Calculated properties

## ZrSHBr, neutral S_{Br} defect in a sheet, 48 atoms/cell
r2SCAN results
total spin moment per cell: 1 μB
highest spin moment of any atom: 0.063 μB

## Al₅NiPtBa in Imm2, no. 44, (100) facet, 4.1 Å thick
mBEEF results
remark: doubtful: it includes the strain energy of another functional's geometry
E_surf: 1.18 J m-2

## Sc2As in P4/nmm
OFR2 results
remark: doubtful: it includes the strain energy of another functional's geometry
formation energy per atom: -1.04 eV per atom

## UOS in P4/nmm, no. 129, Cl_{S} defect, substitution level 1/8
PET-OMat-S (machine-learned potential) results
ΔE_sub: -0.35 eV

## MnK₂F₅ in P4/mmm, no. 123
r2SCAN results
remark: not the ground state; doubtful: two programs disagree under PBEsol
second-order elastic constant C33: 106.8 GPa
ν_VRH: 0.315

## CuLa₃ in Pnma, no. 62, (100) facet, 7.0 Å thick
HISS results
theoretical energy band gap: 0.00 eV

## Mn4CoNi15 in P4/mmm
LDA results
density of states within about 0.4 eV of the Fermi energy: 1.291 states/eV per atom
spin polarisation of the electronic states near the Fermi level: -3.29 %
highest spin moment of any atom: 3.056 μB

## Si2GeSn in R-3m, B substituting for Si (next to 3 Ge and 1 Sn), 1 in 16
optB88-vdW results
remark: doubtful: it includes the strain energy of another functional's geometry
ΔE_sub: 1.10 eV

## Ni₂MgAs in Cmcm, no. 63, (010) facet, 14.4 Å thick
r2SCAN results
density of states within about 0.2 eV of the Fermi energy: 0.392 states/eV per atom

## La2GaAl2Ge in P-6m2, (11-20) surface, 8.6 Å film
optB88-vdW results
density of states within about 0.2 eV of the Fermi energy: 0.788 states/eV per atom

## Ba₂Ca₂PBiO in I4mm, no. 107, Sr_{Ba} defect (6-fold site), substitution level 1/10
HSE06 results
theoretical maximum bandgap in the neighbourhood of the Fermi energy: 0.962 eV
theoretical energy of the lowest unoccupied state relative to the highest occupied state: 0.962 eV

## HgAg₂I₄ in I4̄2m, no. 121, (101) facet, 22.6 Å thick
r2SCAN results
IP: 6.14 eV

## CuCoRu in P3̄m1, no. 164, (101̄0) facet, 6.7 Å thick
HSE12 results
highest spin moment of any atom: 2.345 μB

## AlZnCa₆ in C2/m, no. 12, neutral Znᵢ defect, 32 atoms/cell
HSE06 results
density of states within about 0.4 eV of the Fermi energy: 0.610 states/eV per atom

## IrAsTe, (010) film, about 12 Å thick, with Se for the outermost Te
HISS results
IP: 6.02 eV

## CdS in Pmmn, no. 59, (010) facet, 6.4 Å thick
PBEsol results
E_surf: 0.31 J m-2

## TiAgCuMgS₄ in I4̄, no. 82
HSE06 results
mean atomic volume: 21.2 Å³/atom

## Ag₂CaTeSe₄ in Imma, no. 74, neutral Va_{Ag} defect (site 2 of 2), 32 atoms/cell
HSE03 results
density of states within about 0.4 eV of the Fermi energy: 0.394 states/eV per atom

## InPd2SbBi in C2/m
r²SCAN+SOC results
remark: doubtful: it includes the strain energy of another functional's geometry
formation energy per atom: -0.33 eV per atom

## Al₆Cu₃Co in P3m1, no. 156
PBEsol results
density of states within about 0.2 eV of the Fermi energy: 0.193 states/eV per atom

## Ru₆CaP₄ in P6̄m2, no. 187
r2SCAN results
a: 6.949 Å
c-axis lattice parameter: 3.661 Å

## Al₈Cu in I4/mmm, no. 139
PBEsol results
density of states within about 0.2 eV of the Fermi energy: 0.323 states/eV per atom
isotropic shear modulus μ (Hill approximation): 46.88 GPa
Young's modulus E in the Hill approximation: 120.0 GPa
second-order elastic constant C11: 158.0 GPa
second-order elastic constant C12: 58.72 GPa
second-order elastic constant C13: 57.99 GPa

## φ-AgIn2 in I4/mcm, Ta substituting for In, 1 in 16
r²SCAN+SOC results
remark: doubtful: it includes the strain energy of another functional's geometry
ΔE_sub: 2.19 eV

## SnMgGe₂O₇ in C2, no. 5, S_{O} defect (site 3 of 4), S doping level: 7.14%
v2-sregTM results
remark: doubtful: the cell's symmetry or starting geometry may have kept it from a lower structure
theoretical maximum bandgap in the neighbourhood of the Fermi energy: 2.444 eV
theoretical energy of the lowest unoccupied state relative to the highest occupied state: 2.444 eV

## MoTa₃S₆Se₂ in Imm2, no. 44, neutral Nᵢ defect, 24 atoms per supercell, pure elements as reference
LDA results
remark: doubtful: it includes the strain energy of another functional's geometry
defect formation enthalpy ΔHf: 0.36 eV

## Hg₃Cd₅S₄Se₄ in R3m, no. 160, As_{Se} defect (site 2 of 4), substitution level 1/12
vdW-DF3-opt2 results
ΔE_sub: 1.24 eV

## Ta₃V₂TiGe₃ in Amm2, no. 38
PBEsol results
theoretical energy band gap: 0.00 eV

## zinc-blende GaP, Mo_{Ga} defect, substitution level 1/16
TASK results
total spin moment per cell: 1 μB
highest spin moment of any atom: 0.814 μB

## La₃As₂S in P3̄m1, no. 164, (101̄0) facet, 11.1 Å thick
PBEsol results
workfunction: 3.27 eV

## SrCa8Mg4 in C2/m
r2SCAN results
a: 13.78 Å
lattice constant b: 12.02 Å
c-axis lattice parameter: 6.743 Å

## Ta₅C₂N₃ in Cm, no. 8
PBEsol results
density of states within about 0.4 eV of the Fermi energy: 0.451 states/eV per atom

## Si₈CGe₇ in Pm, no. 6, Ga_{Si} defect (site 3 of 8), substitution level 1/16
r2SCAN results
a: 6.632 Å
lattice constant b: 3.820 Å
c-axis lattice parameter: 12.73 Å
doped-site bond distance d_avg, averaged over the 4 nearest neighbours: 2.374 Å
volumetric strain based on volume per atom: 0.393 %